First-principles data

Crystal	Case	Functional	Remark	E$_{th}$ (thermochemical, 0 K) [eV]
reaction W(CF$_3$)F$_5$(g) + e⁻ → WF$_5$⁻(g) + CF$_3$(g)	-	r2SCAN-D4//ωB97X-D3(BJ)	not checked against measurements	-0.15
gas-phase dissociative ionization e⁻ + AlMe2(GeH3) → AlMe(GeH3) + CH3⁺ + 2 e⁻	-	ωB97M-V//ωB97X-D3(BJ)	not checked against measurements	13.28
the gas-phase dissociative ionization e⁻ + BCl3(PH3) → BCl3 + PH3⁺ + 2 e⁻	-	r2SCAN-D4//ωB97X-D3(BJ)	not checked against measurements	9.92
gas-phase dissociative ionization e⁻ + GeF4(py) → GeF3(py)⁺ + F + 2 e⁻	py: pyridine	B2GP-PLYP-D3(BJ)//ωB97X-D3(BJ)	not checked against measurements	11.37
dipolar dissociation (DD) channel e⁻ + YCl$_2$I → I⁻ + [YCl$_2$]⁺ + e⁻ (gas phase)	-	CCSD(T)//ωB97X-D3(BJ)	not checked against measurements	7.52
the gas-phase dissociative electron attachment e⁻ + PBr3 → PBr2 + Br⁻	-	ωB97M-V//ωB97X-D3(BJ)	not checked against measurements	-0.70
the gas-phase dissociative ionization e⁻ + MoO2(Me-amd)2 → MoO(Me-amd)2 + O⁺ + 2 e⁻	Me-amd: N,N'-dimethylacetamidinato	ωB97M-V//ωB97X-D3(BJ)	not checked against measurements	18.58
gas-phase dissociative ionization e⁻ + ZnCl(iPr-amd) → Zn(iPr-amd) + Cl⁺ + 2 e⁻	iPr-amd: N,N'-diisopropylacetamidinato	ωB97M-V//ωB97X-D3(BJ)	not checked against measurements	17.72
gas-phase dissociative ionization e⁻ + GeMe(NH2)2 → GeMe(NH2)⁺ + NH2 + 2 e⁻	-	B2GP-PLYP-D3(BJ)//ωB97X-D3(BJ)	not checked against measurements	10.00
gas-phase dissociative electron attachment e⁻ + Te(SMe)2 → Te(SMe) + SMe⁻	-	B2GP-PLYP-D3(BJ)//ωB97X-D3(BJ)	not checked against measurements	0.38
ionizing collision of an electron with a free WSF$_2$ molecule producing WSF + F⁺ + 2e	-	CCSD(T)//ωB97X-D3(BJ)	not checked against measurements	23.38
electron-impact dissociative attachment of VOF gas forming VO and F⁻	-	B2GP-PLYP-D3(BJ)//ωB97X-D3(BJ)	not checked against measurements	2.31
electron-impact dissociative attachment of PtOBr$_2$ gas forming PtOBr and Br⁻	-	B2GP-PLYP-D3(BJ)//ωB97X-D3(BJ)	not checked against measurements; a ground state's spin is unsure	-1.36
e + Si(GeH$_3$)F$_3$ → GeH$_3$ + SiF$_3$+ + 2e (dissociative ionization, gas phase)	-	PBE0-D3(BJ)//ωB97X-D3(BJ)	not checked against measurements	12.55
gas-phase dissociative ionization e⁻ + Nb(NtBu)H3 → NbH3⁺ + NtBu + 2 e⁻	-	r2SCAN-D4//ωB97X-D3(BJ)	not checked against measurements	13.97
the gas-phase dissociative ionization e⁻ + SnHCl2 → SnCl2 + H⁺ + 2 e⁻	-	r2SCAN-D4//ωB97X-D3(BJ)	not checked against measurements	14.73
gas-phase DEA reaction SnH$_2$(CF$_3$) + e⁻ → SnH(CF$_3$)⁻ + H	-	CCSD(T)//ωB97X-D3(BJ)	not checked against measurements	0.11
gas-phase dissociative electron attachment e⁻ + MoOCl(OtBu) → MoO(OtBu) + Cl⁻	-	ωB97M-V//ωB97X-D3(BJ)	not checked against measurements	0.79
gas-phase dissociative ionization e⁻ + Si(CH2SiMe3)Cl3 → SiCl3 + CH2SiMe3⁺ (rearranged) + 2 e⁻	-	B2GP-PLYP-D3(BJ)//ωB97X-D3(BJ)	not checked against measurements	10.49
the gas-phase dissociative ionization e⁻ + ZnH(NHtBu) → Zn(NHtBu) + H⁺ + 2 e⁻	-	ωB97M-V//ωB97X-D3(BJ)	not checked against measurements	16.98
gas-phase dissociative ionization e⁻ + WF5(NEt2) → WF5⁺ + NEt2 + 2 e⁻	-	r2SCAN-D4//ωB97X-D3(BJ)	not checked against measurements	11.97
electron-impact dissociative attachment of WCl$_2$ gas forming WCl and Cl⁻	-	B2GP-PLYP-D3(BJ)//ωB97X-D3(BJ)	not checked against measurements; a ground state's spin is unsure	1.08
the gas-phase dissociative ionization e⁻ + TeO2(OH) → TeO2 + OH⁺ + 2 e⁻	-	B2GP-PLYP-D3(BJ)//ωB97X-D3(BJ)	not checked against measurements	14.21
fragmentation of gaseous B(NH$_3$) into B⁻ and NH$_3$ upon electron attachment	-	CCSD(T)//ωB97X-D3(BJ)	not checked against measurements; the neutral has a lower form	0.23
dipolar dissociation (DD) channel e⁻ + GeCl$_2$(NH$_3$) → Cl⁻ + [GeCl(NH$_3$)]⁺ + e⁻ (gas phase)	-	PBE0-D3(BJ)//ωB97X-D3(BJ)	not checked against measurements	6.92
reaction WF$_5$(NH$_2$)(g) + e⁻ → WF$_5$⁺(g) + NH$_2$⁻(g) + e⁻	-	r2SCAN-D4//ωB97X-D3(BJ)	not checked against measurements	11.71
gas-phase dissociative electron attachment e⁻ + WO2(OEt)2 → WO(OEt)2⁻ + O	-	B2GP-PLYP-D3(BJ)//ωB97X-D3(BJ)	not checked against measurements	6.70
gas-phase dissociative ionization e⁻ + SiCl2(thf) → SiCl(thf)⁺ + Cl + 2 e⁻	thf: tetrahydrofuran	PBE0-D3(BJ)//ωB97X-D3(BJ)	not checked against measurements	10.08
gas-phase dissociative ionization e⁻ + AlCl2(NHtBu) → AlCl2 + NHtBu⁺ (rearranged) + 2 e⁻	-	B2GP-PLYP-D3(BJ)//ωB97X-D3(BJ)	not checked against measurements	9.22
electron ionization of gaseous PtO(OH)$_2$ with neutral loss of PtO(OH) to leave OH⁺ and 2 free electrons	-	r2SCAN-D4//ωB97X-D3(BJ)	not checked against measurements	15.32
gas-phase dissociative electron attachment e⁻ + ReO3Me → ReO2Me⁻ + O	-	r2SCAN-D4//ωB97X-D3(BJ)	not checked against measurements	4.94
gas-phase ion-pair formation e⁻ + AsH2(iPr) → AsH2⁻ + iPr⁺ + e⁻	-	B2GP-PLYP-D3(BJ)//ωB97X-D3(BJ)	not checked against measurements	8.62